Ta6Ge2P (space group P-62m) by PET-OMat-S (machine-learned potential) => shear modulus (Hill average) 96.42 GPa, Young's modulus (Hill average) 249.2 GPa, elastic constant C11 321.1 GPa, elastic constant C12 144.1 GPa, elastic constant C13 143.8 GPa, elastic constant C33 293.0 GPa
chalcopyrite ZnGeSb2 (space group #122) by PBEsol => shear modulus (Hill average) 27.65 GPa, Young's modulus (Hill average) 70.48 GPa, elastic constant C11 77.78 GPa, elastic constant C12 39.32 GPa, elastic constant C13 39.27 GPa, elastic constant C33 77.70 GPa
CoMnZrGe (space group #216) by PET-OMat-S (machine-learned potential) => shear modulus (Hill average) 88.01 GPa, Young's modulus (Hill average) 228.1 GPa, elastic constant C11 331.6 GPa, elastic constant C12 113.6 GPa, elastic constant C44 76.26 GPa, Poisson's ratio (Hill average) 0.296
Zn4SSe2Te (space group #25) by MACE-MPA-0 (machine-learned potential) => shear modulus (Hill average) 23.36 GPa, Young's modulus (Hill average) 61.17 GPa, Poisson's ratio (Hill average) 0.309, longitudinal speed of sound in a polycrystal 4.133 km/s, transverse speed of sound in a polycrystal 2.172 km/s, elastic Debye temperature 249.8 K
Hf2InN (space group P63/mmc) by MACE-MPA-0 (machine-learned potential) => shear modulus (Hill average) 78.86 GPa, Young's modulus (Hill average) 202.1 GPa, elastic constant C11 238.8 GPa, elastic constant C12 81.33 GPa, elastic constant C13 119.5 GPa, elastic constant C33 283.8 GPa
Ga3MgBa (space group #119) by PET-OMAD-S (machine-learned potential) => shear modulus (Hill average) 26.90 GPa, Young's modulus (Hill average) 66.55 GPa, elastic constant C11 67.03 GPa, elastic constant C12 29.30 GPa, elastic constant C13 29.38 GPa, elastic constant C33 69.77 GPa
ZrBa2S2Se2 (space group #139) by PBEsol => shear modulus (Hill average) 28.56 GPa, Young's modulus (Hill average) 73.54 GPa, elastic constant C11 126.8 GPa, elastic constant C12 28.69 GPa, elastic constant C13 26.50 GPa
Cu3AsSe3S (space group #160) by PET-OMat-S (machine-learned potential) => shear modulus (Hill average) 17.83 GPa, Young's modulus (Hill average) 49.05 GPa, highest zone-centre vibration of the computed cell 282.2 cm⁻¹, energy of mixing from Cu3AsS4 and Cu3AsSe4 in the P-43m structure 4.312 meV/atom, Poisson's ratio (Hill average) 0.375, longitudinal speed of sound in a polycrystal 4.133 km/s
InPd3 (space group #221) by PET-OMAD-S (machine-learned potential) => shear modulus (Hill average) 42.73 GPa, Young's modulus (Hill average) 117.5 GPa, elastic constant C11 183.4 GPa, elastic constant C12 143.3 GPa, elastic constant C44 70.48 GPa, Poisson's ratio (Hill average) 0.375
Al3B3P4As2 (space group #156) by PBEsol => shear modulus (Hill average) 64.18 GPa, Young's modulus (Hill average) 159.3 GPa, elastic constant C11 186.1 GPa, elastic constant C12 48.37 GPa, elastic constant C13 50.89 GPa, elastic constant C33 262.1 GPa
Cd2MgPbTeSSe2 (space group #1) by PBEsol => shear modulus (Hill average) 10.69 GPa, Young's modulus (Hill average) 28.68 GPa, highest zone-centre vibration of the computed cell 317.7 cm⁻¹, energy of mixing from PbCd3TeSSe2 and PbMg3TeSSe2 in the Cm structure 1.102 meV/atom, Poisson's ratio (Hill average) 0.342, longitudinal speed of sound in a polycrystal 2.839 km/s
Hf2Se4IBr3 (space group #1) by MACE-MPA-0+D3(BJ) (machine-learned potential) => shear modulus (Hill average) 16.69 GPa, Young's modulus (Hill average) 41.47 GPa, highest zone-centre vibration of the computed cell 285.1 cm⁻¹, energy of mixing from HfSe2I2 and HfSe2Br2 in the C2/m structure 5.760 meV/atom, Poisson's ratio (Hill average) 0.242
Mg3Cu2Sn (space group P4/mmm) by PET-OMAD-S (machine-learned potential) => shear modulus (Hill average) 20.40 GPa, Young's modulus (Hill average) 54.83 GPa, elastic constant C11 85.95 GPa, elastic constant C12 45.22 GPa, elastic constant C13 47.10 GPa, elastic constant C33 76.19 GPa
Y2Sr2O5 (space group #12) by MACE-MPA-0 (machine-learned potential) => shear modulus (Hill average) 47.90 GPa, Young's modulus (Hill average) 124.8 GPa, Poisson's ratio (Hill average) 0.302, longitudinal speed of sound in a polycrystal 5.906 km/s, transverse speed of sound in a polycrystal 3.144 km/s, elastic Debye temperature 410.9 K
ordered In0.25Al0.75Sb (space group #115) by PET-OMAD-S (machine-learned potential) => shear modulus (Hill average) 26.42 GPa, Young's modulus (Hill average) 67.12 GPa, elastic constant C11 90.96 GPa, elastic constant C12 19.94 GPa, elastic constant C13 36.50 GPa, elastic constant C33 70.49 GPa
CsKCd2AsP (space group C2/m) by PBEsol => shear modulus (Hill average) 18.96 GPa, Young's modulus (Hill average) 46.95 GPa, highest zone-centre vibration of the computed cell 285.2 cm⁻¹, energy of mixing from CsKCd2P2 and CsKCd2As2 in the P-3m1 structure 1.484 meV/atom, Poisson's ratio (Hill average) 0.238, longitudinal speed of sound in a polycrystal 3.474 km/s
CaAgIn5 (space group P4/mmm) by PET-OMat-S (machine-learned potential) => shear modulus (Hill average) 14.97 GPa, Young's modulus (Hill average) 39.59 GPa, elastic constant C11 60.70 GPa, elastic constant C12 20.18 GPa, elastic constant C13 28.82 GPa, elastic constant C33 57.17 GPa
AuNaH2 (space group #166) by PET-MAD-S 1.6 (machine-learned potential) => shear modulus (Hill average) 7.00 GPa, Young's modulus (Hill average) 19.23 GPa, elastic constant C11 29.13 GPa, elastic constant C12 18.55 GPa, elastic constant C13 20.19 GPa, elastic constant C33 66.74 GPa
Sn2ZrS3Se3 (space group #156) by PET-OMat-S+D3(BJ) (machine-learned potential) => shear modulus (Hill average) 20.04 GPa, Young's modulus (Hill average) 50.21 GPa, elastic constant C11 113.1 GPa, elastic constant C12 31.21 GPa, elastic constant C13 11.09 GPa, elastic constant C33 32.78 GPa
SnAl2CaO6 (space group #146) by PBEsol => shear modulus (Hill average) 95.89 GPa, Young's modulus (Hill average) 241.6 GPa, elastic constant C11 350.3 GPa, elastic constant C12 143.2 GPa, elastic constant C13 77.41 GPa
BeCd2ZnTe4 (space group R3m) by PET-MAD-S 1.6 (machine-learned potential) => shear modulus (Hill average) 18.91 GPa, Young's modulus (Hill average) 49.52 GPa, elastic constant C11 68.83 GPa, elastic constant C12 28.69 GPa, elastic constant C13 26.83 GPa, elastic constant C33 89.23 GPa
AlHg2LiSe4 (space group #82) by PET-MAD-S 1.6+D3(BJ) (machine-learned potential) => shear modulus (Hill average) 16.05 GPa, Young's modulus (Hill average) 42.97 GPa, elastic constant C11 57.27 GPa, elastic constant C12 40.05 GPa, elastic constant C13 37.04 GPa, elastic constant C33 57.55 GPa
ReLi2Cl6 (space group #148) by rVV10 => shear modulus (Hill average) 11.15 GPa, Young's modulus (Hill average) 28.31 GPa, elastic constant C11 50.38 GPa, elastic constant C12 14.93 GPa, elastic constant C13 8.57 GPa, elastic constant C33 28.34 GPa
MgRb2I4 (space group #139) by PBEsol => shear modulus (Hill average) 5.42 GPa, Young's modulus (Hill average) 14.40 GPa, elastic constant C11 27.30 GPa, elastic constant C12 5.45 GPa, elastic constant C13 8.53 GPa